First-principles data

At the r2SCAN level, Sr₂Pt₃GaAl₄ in P4̄m2 shows a C11 of 130 GPa, a C12 of 63.7 GPa, a C13 of 85.9 GPa, a C33 of 136 GPa, a C44 of 28.1 GPa and a C66 of 23.3 GPa.
At the r2SCAN level, YAgAs₂ in P4/nmm shows an electronic DOS at the Fermi energy of 0.20 per eV per atom.
At the r2SCAN+rVV10 level, AgTe₂Se₃ in Immm shows an EFG tensor eigenvalue Vzz for Ag of 1.89 ×10²¹ V/m², an Ag quadrupolar asymmetry parameter ηQ of 0.55, an EFG tensor eigenvalue Vzz for Te of 24.9 ×10²¹ V/m² and a Te quadrupolar asymmetry parameter ηQ of 0.27.
According to r2SCAN+U, V₆O₇F₅ in P1 has an electron effective mass at 18° from the b axis of 1.6 m₀, a me* at 8° from a of 3.9 m₀ and an effective electron mass at 17° to the ab-plane normal of 8.3 m₀.